DFT results

aqueous cleavage of the Si-O bond of SiH2(SiH3)-OH (a cluster model of silicon) by OH⁻, 3 additional explicit water molecules, 1 M etchant, associative mechanism by ωB97M-V/SMD//B3LYP-D4 (remark: this method missed its lab check) -> Gibbs energy change ΔG for forming the prereaction complex from the separated reactants at 25 °C -10.2 kJ mol⁻¹, Gibbs free energy of the first transition state (Si-O bond formation) relative to the separated reactants at 25 °C 40.2 kJ mol⁻¹, ΔGIM relative to the sum of the isolated reactants (adduct intermediate, T = 25 °C) 11.8 kJ mol⁻¹, Gibbs free energy of TS2 (Si–O bond cleavage) relative to the separated reactants at 25 °C 35.9 kJ mol⁻¹, Gibbs energy ΔG of the post-reactive complex relative to the reactants at infinite separation (25 °C) -14.4 kJ mol⁻¹